First-principles data

Mn₇Pt₉ [I4/mmm, no. 139] | r2SCAN+DMFT at 600 K with a fixed double counting, paramagnetic, with an assumed rate for phonons | DMFT resistivity at 600 K 93 micro-ohm cm | S (DMFT, 600 K) 18 μV/K